[DFT-LDA] cobalt dichloride, free-standing 2D crystal (remark: doubtful: it includes the strain energy of another functional's geometry): formation energy per atom = -0.6 eV atom⁻¹
[PET-OMat-S (machine-learned potential)] A15 trimolybdenum silicide: formation energy per atom = -0.3 eV atom⁻¹ [experiment: formation enthalpy -125.2 kJ/mol, or -0.3244 eV/atom (single crystal, 298 K)]
[PET-OMat-S (machine-learned potential)] Ta₃Nb₃C₂N₄ (space group No. 25), superlattice period 1 + 1: formation energy per atom = -0.9 eV atom⁻¹
[r2SCAN meta-GGA] Th2Sn3Bi3 (space group R-3m), 2 + 2 superlattice: formation energy per atom = -0.4 eV atom⁻¹
[revTPSS] HfZrW₂N₄ (space group No. 187), superlattice period 1 + 1 (remark: doubtful: it includes the strain energy of another functional's geometry): formation energy per atom = -1.0 eV atom⁻¹
[DFT-LDA] MgTlH3 (space group Pm-3m) (remark: doubtful: it includes the strain energy of another functional's geometry): formation energy per atom = 0.1 eV atom⁻¹
[vdW-DF-C09] TaNbW₄ (space group No. 67), superlattice period 2 + 2: formation energy per atom = -0.1 eV atom⁻¹
[DFT (PBEsol)] TaVCN (space group No. 156): formation energy per atom = -0.8 eV atom⁻¹
[MACE-MPA-0 (machine-learned potential)] HfZr₃N₄ (space group No. 65): formation energy per atom = -1.8 eV atom⁻¹
[PBEsol+D3(BJ)] Sr₂MgZnF₈ (space group No. 123), superlattice period 2 + 2 (remark: doubtful: it includes the strain energy of another functional's geometry): formation energy per atom = -3.4 eV atom⁻¹
[DFT (PBEsol)] Pb₂Sn₂Se₂TeS (space group No. 123), superlattice period 3 + 3: formation energy per atom = -0.4 eV atom⁻¹
[SevenNet-l3i5 (machine-learned potential)] SnPbSeTe (space group No. 123): formation energy per atom = -0.4 eV atom⁻¹